bare Mo(110), Cl atom (bonded to 3 Mo of the surface; one of 3 alike) of the adsorbed product of the step TiCl2* → TiCl* + Cl* (earlier: TiCl4 dissociates at its bond to Cl, then the fragment gives Cl to the face), coverage 0.89 per nm²; RPBE ΔSCF on r²SCAN+rVV10 geometries (remark: not checked against measurements; the product may have lower forms); Cl 2p3/2 core-level shift (CLS) from Cl bound to Ti in gas-phase TiCl₄ after conversion to the vacuum scale by adding the adsorbate-free surface's work function -2.09 eV
phosphorus-doped oxide (PSG) with 1 P per 8 Si (Si₃₂P₄O₇₄ cell), reaction Si-O + HBr → Si-Br + H-O of one molecule with one Si-O bond, site selected as typical, Si–O distance 1.61 Å, first shell of 4 O for the attacked Si and 2 Si for the leaving O, Si–O–Si = 158°; r²SCAN on r²SCAN+rVV10 geometries (remark: barely checked against measurements; the glass is a bond-switching model; probably about 0.2 eV too low, to judge by coupled cluster on molecules); energy of the transition state with respect to the separated reactants (free molecule and glass) 2.26 eV; barrier to reaction from the molecule's energetically most favourable state beside the bond 2.11 eV
the gas-phase dissociation HfF4(py)⁻ → HfF4⁻ + pyridine, py: pyridine; ωB97M-V//ωB97X-D3(BJ) (remark: not checked against measurements); E_diss at 0 K 1.79 eV
AlN (aluminum nitride) in P6₃mc, primary N recoil, WZ, PKA coordinated by 4 Al, 192 atoms, 0 K, [0.19 0.81 -1 0.17] recoil, 14° to a PKA→bonded neighbor vector, impact parameter b = 0.4 Å for Al 1.8 Å downrange, single run, E_PKA = 61.6 eV; r²SCAN molecular dynamics; recoil atom kinetic energy after 26.04 fs 3.45 eV; recoil atom kinetic energy after 38.42 fs 1.73 eV; recoil atom kinetic energy after 58.45 fs 0.74 eV; recoil atom kinetic energy after 88.06 fs 0.79 eV; recoil atom kinetic energy after 130.55 fs 0.51 eV; recoil atom kinetic energy after 195.73 fs 0.55 eV
HCOOH adsorbate on a clean TiN(100) substrate, coverage 0.86 per nm², reacted: split into CHO2 (on Ti) and H (on N), 1 O-H bond opened; r²SCAN+rVV10 (remark: this method missed its lab check; other products may be lower); reactive adsorption energy relative to the gas-phase molecule (negative = exothermic) -1.88 eV
CH₃CH(CH₃)NCCHNC(CH₃)CH₃(ads) on CoSi(100) with Co/Si termination; optB88-vdW//rev-vdW-DF2 (remark: the same calculation in rev-vdW-DF2 missed its lab check); ΔE_ads (negative for stable adsorption) -3.55 eV; formation energy taking CH₄(g), NH₃(g) and H₂(g) as reference states 6.17 eV
unfunctionalized a-Al₂O₃, reaction HfCl4 → HfCl3* + Cl* (dissociative adsorption), lateral cell size 1.11 nm²; transition-state theory on HSE06-D3(BJ)//r²SCAN+rVV10 (remark: r2SCAN+rVV10 missed its lab check on barriers; one patch of a glass that a learned potential made); base-10 logarithm of the forward reaction rate constant (s⁻¹) from the adsorbed complex at 100 °C 10.7; base-10 logarithm of the forward reaction rate constant (s⁻¹) from the adsorbed complex at 200 °C 11.0; base-10 logarithm of the forward reaction rate constant (s⁻¹) from the adsorbed complex at 300 °C 11.2; base-10 logarithm of the forward reaction rate constant (s⁻¹) from the adsorbed complex at 400 °C 11.3
LuPt in Pnma, structure optimized with r2SCAN, axes chosen so that a > c > b; DFT (r2SCAN); average carrier speed at the Fermi level 5.59 ×10⁵ m/s
MgO in Fm-3m, C on O's site, neutral, 2 unpaired electrons, 1e20 defects/cm³, 300 K, relaxation-time approximation; r²SCAN + T-matrix and Boltzmann transport (remark: this method missed its lab check; leaves out scattering by the defect's spin or reorientation; the change in the bonds probably reaches beyond the atoms calculated); frequency up to which the spectral thermal conductivity integrates to 50% of κ_lat 6.1 THz; phonon MFP Λ at κ_cum/κ_L = 50% 32 nm
monoclinic (P21/c) HfO2 with uncompensated vacancies on 3.12% of the O sites, clamped to the polar phase's (001) plane at -2% biaxial strain, in its own lowest orientation, Hf32O62 cell; DFT (r2SCAN) (remark: not checked against measurements); average low-frequency dielectric constant at constant strain 17.1; out-of-plane static dielectric constant (constant strain, long axis parallel to the film normal, twofold axis perpendicular to it) 14.7; mean high-frequency relative permittivity 5.00; lowest principal static κ at fixed strain 14.3; second-largest principal static permittivity at constant strain 18.1; largest eigenvalue of the static dielectric tensor at fixed strain 18.9
gas-phase reaction AlH2(iBu) → AlH3 + Me2C=CH2; CCSD(T)//PBE0-D3(BJ) (remark: not checked against measurements); 298 K reaction enthalpy 99.3 kJ/mol
CH on W(110); RPBE//rev-vdW-DF2 (remark: the same calculation in rev-vdW-DF2 missed its lab check); formation energy w.r.t. CH₄(g) + H₂(g) 0.23 eV
an isolated pair of neutral H and Ni atoms, lowest electronic state found, relative to the separate atoms; scalar-relativistic CCSD(T) (remark: not checked against measurements); energy relative to the separated atoms at R = 0.05 Å 5570.4 eV; energy relative to the separated atoms at R = 0.07 Å 3514.2 eV; energy relative to the separated atoms at R = 0.1 Å 2073.7 eV; energy relative to the separated atoms at R = 0.125 Å 1459.4 eV; energy relative to the separated atoms at R = 0.15 Å 1077.9 eV; energy relative to the separated atoms at R = 0.2 Å 636.4 eV
alpha-quartz silicon dioxide in P3₂21, P–vacancy complex (P_Si–V_O), total magnetization (μB): 1 for q = +2, 0 for q = +1, metastable minimum for q = +1; hybrid DFT (HSE06) (remark: such barriers missed their lab check, and real ones can be far lower); activation barrier for capture of an electron at charge +2, Marcus model 2.31 eV; classical hole trapping barrier from configuration-coordinate potential energy curves, defect charge +1 before capture 0.00 eV; hole capture barrier from Marcus theory (initial charge state +1) 0.00 eV
Si–Cl bond cleavage by HF₂⁻ in aqueous solution in the Si(OSiH₃)₂(OH)-Cl cluster model of SiO₂ with residual Cl, microsolvated by 3 additional H2O, c(etchant) = 1 mol/L, direct path without an adduct; ωB97M-V/SMD//B3LYP-D4 (remark: this method missed its lab check); effective activation Gibbs energy at 25 °C (maximum rise above the lowest preceding minimum, reactants included) 36.0 kJ/mol; decadic logarithm of the Eyring–Polanyi rate per bond in s⁻¹ at 25 °C with etchant at 1 mol dm⁻³ 6.5; Eyring log(k_2/M⁻¹ s⁻¹) per bond at 25 °C and infinite dilution 6.5
reaction H2O* → OH* + H* on Si-terminated CoSi2(111) precovered with 5.4 SiCl per nm², lateral cell area: 1.12 nm²; rev-vdW-DF2 (remark: this method missed its lab check on clean surfaces' barriers); forward activation barrier from the adsorbed reactant 0.40 eV; reverse activation energy relative to the separately adsorbed products 0.85 eV; ΔE_TS relative to the clean surface (gas-phase reference for both) -0.11 eV
gas-phase reaction Ga(allyl)3 → Ga(allyl)2 + allyl; a collision-limit estimate on CCSD(T)//PBE0-D3(BJ) (remark: not checked against measurements; the program warned about an electronic state); log10(k∞,max/s⁻¹) at 200 °C -8.3; log10(k∞,max/s⁻¹) at 300 °C -3.5; log10(k∞,max/s⁻¹) at 400 °C -0.1
first intermediate in the aqueous cleavage of the Si-O bond of SiF3-OAs(OH)2 (a cluster model of arsenic-doped oxide) by HF2⁻, 3 further explicit waters, etchant at 1 mol/L, associative path; at this point: adduct; ωB97M-V/SMD//B3LYP-D4; Wiberg bond index (WBI) for the Si-O bond to the departing group 0.73; IAO-derived charge of the silicon center 2.02 e; IAO atomic charge on the departing O atom -0.98 e
the gas-phase ion-pair formation e⁻ + RuCpEt(CO)2 → RuCp(CO)2⁻ + C2H5⁺ + e⁻; B2GP-PLYP-D3(BJ)//ωB97X-D3(BJ) (remark: not checked against measurements); 0 K thermochemical limit for the reaction 8.29 eV
Si₀.₂₅Ge₀.₇₅(001)-(2×1) with H background coverage around the reaction site, reaction Ge2H6(g) → GeH3* + GeH3* (dissociative adsorption) at the two atoms of one dimer (bare Si and bare Si), lateral cell area of 2.51 nm²; r²SCAN+rVV10 (remark: not checked against measurements; one random arrangement of the alloy); E_ads before reaction (negative = bound) -0.53 eV; energy of the product at the best site found, relative to the separated reactants -2.62 eV
NH₂ on fluorinated β-phase Ga₂O₃(010) with terminal and bridging F densities of 2.9 and 8.7 nm⁻², adsorbed without dissociation, 0.73/nm²; rev-vdW-DF2//r²SCAN+rVV10 (remark: not checked against measurements; the surface is metastable, as it has a lower form); binding energy to the surface (negative if bound) -1.63 eV
Ge–Ag pair (neutral atoms, isolated), lowest-energy electronic solution found, vs. two non-interacting atoms; scalar-relativistic LDA (remark: not checked against measurements); energy relative to the separated atoms at R = 2.2 Å -2.461 eV
Ti2AlN in P63/mmc, neutral N vacancy, removed N referred to the pure element; r²SCAN+rVV10 on rescaled r²SCAN geometries (remark: not checked against measurements); formation energy 5.2 eV
polar orthorhombic (Pca21) Hf0.5Zr0.5O2 with Be on 3.12% of the cation sites and compensating vacancies on 1.56% of the O sites, stress-free, one quasi-random Zr16Hf15BeO63 cell, lowest unconstrained path found for polarization reversal in 32 formula units; r²SCAN+rVV10; V‡ per cation site 33.50 Å3; calculated VBM–CBM gap (at the transition state) 4.4 eV
Na interstitial in a-MgSiO₃, q = +1, mean over supercells; HSE06 on r²SCAN geometries (remark: not checked against measurements; a learned potential made the glass); overall barrier to travel 10 Å from the most stable position 2.21 eV
(001) surface of CuCl₂, ligand transfer Cl* + Al(CH3)3 → CH3* + AlCl(CH3)2, which hands CH3 to a top Cu atom (originally bonded to 4 Cl), A = 1.67 nm² per surface cell; r²SCAN+rVV10 (remark: not checked against measurements; a lower magnetic state may exist; its electronic state is in doubt); E_ads before reaction (negative = bound) -0.49 eV; reaction energy at infinite separation of both reactants and products -0.18 eV; reaction energy before product desorption, relative to the separated reactants -0.47 eV; desorption energy of the product molecule 0.29 eV
zinc-blende indium(III) antimonide, Cu replacing In (Cu_In); hybrid DFT (HSE06) (remark: a further charge may be stable; this method missed its lab check); most positive stable charge state 0.00 e
perovskite (SrTiO₃)_8 cell with 1 Sr missing and W occupying 1 of the Ti positions, lowest arrangement found, stress-free, space group R3, pseudocubic axes a ≤ b ≤ c; DFT-PBEsol (remark: not checked against measurements; the cell is polar, so this may be a frozen ferroelectric's response; omits the quantum motion that keeps real SrTiO3 non-polar; includes local shifts around the defects); ionic polarisation using formal charges 14.6 μC cm⁻²
amorphous Si₂N₂O terminated with 1.7 NH₂, 3.4 OH and 3.4 NH groups per nm², etch step (*NH)(*O)SiF2 + HF(g) + HF(g) → (*O)SiF3···*NH2 + HF(g) (HF adding across the Si-N back bond, with a second HF as the proton's relay; once the site has reacted with 1 HF), reaction at the Si initially bound to F, F, O and N at 1.58, 1.60, 1.62 and 1.68 Å, respectively, 1.18 nm² slab cell; HSE06-D3(BJ)//r²SCAN+rVV10 (remark: one patch of a glass that a learned potential made; one site of one small amorphous model; the surface is metastable, as it has a lower form); calculated band gap of the thin slab before the reaction step, including surface states 5.13 eV; slab HOMO energy vs. vacuum before the reaction step -6.18 eV; slab LUMO energy vs. vacuum before the reaction step -1.05 eV; calculated gap between the highest occupied and lowest unoccupied levels of the thin slab at the TS, including surface states 5.24 eV
amorphous 3:1:2 indium-gallium-zinc oxide, O atom (bonded to 1 Ga and 3 Zn at 1.85 to 2.08 Å), defect-free, melt-quenched sample 3; DFT (r2SCAN) (remark: such values missed their lab check; a learned potential made the glass); ¹⁷O quadrupolar coupling constant C_Q 2.02 MHz; EFG asymmetry parameter η 0.66
reaction Ru(PF3)* → Ru* + PF3* on Ru/Si-terminated CsCl-type RuSi(110); r²SCAN+rVV10//rev-vdW-DF2 (remark: the same calculation in rev-vdW-DF2 missed its lab check; the saddle has no imaginary mode on a rigid slab; the surface itself rearranges; an earlier saddle may be higher); forward activation barrier from the adsorbed reactant 0.88 eV
Au in Fm-3m, free-standing 1.75 nm thick (110) film, 12 atomic layers, 300 K, current along [1-10]; DFT (r2SCAN) (remark: not checked against measurements); Sharvin conductance per unit width 20.5 G₀/nm; ballistic conductance per unit cross-sectional area 0.909 ×10¹⁵ S/m²; ratio of ballistic conductance per cross-sectional area to that of the bulk 1.01; electrical conductivity normalized to the bulk value for the same constant relaxation time 0.940